Simulation summary

Calculations on half-Heusler PdYSb with r²SCAN+rVV10 yield an incompressibility of 99 GPa.

Calculations on NbTi5C3 [C2/m] with r²SCAN yield a shear modulus of 119 GPa and a modulus of elasticity of 299 GPa.